Calculated properties

DFT (PBEsol) run on tetragonal In₄Ga₃AlN₈ (P4̄), +3% equibiaxial strain in (001), other strain components zero finished: mh* (harmonic average over directions) = 0.141 m0, energy relative to the unstrained structure = 23.68 meV per atom, mean in-plane stress (negative in compression) = 9.222 GPa
MEAM (force field) run on orthorhombic Mn₃Fe₂Ni (Pmm2) finished: volume = 12.0 A^3/atom